Simulation summary

At the GGA-PBE level, FeCoNi (P2/m) (-0.8% uniaxial strain along [001]) shows a density of states N(E) averaged over approximately EF ± 0.2 eV of 0.820 states/eV per atom, a spin polarization around the Fermi energy of -62.35 %, a max. atomic spin moment ms of 2.643 μ_B, a total energy per atom referenced to zero strain of 0.747 meV atom⁻¹ and an axial stress under uniaxial loading (tensile positive) of -2.583 GPa.
According to MACE-MPA-0+D3(BJ) (machine-learned potential), AlAsO4 (I-4, tetragonal) (under biaxial strain of +0.8% in the (001) plane) has a total energy per atom referenced to zero strain of 0.197 meV atom⁻¹ and an average in-plane stress (tensile positive) of 0.239 GPa.